Computed values

[LDA] hexagonal NbWS4 (niobium tungsten sulfide) in #187, +1.5% isotropic strain within the (0001) plane: density of states within about 0.2 eV of the Fermi level = 0.444 states/eV per atom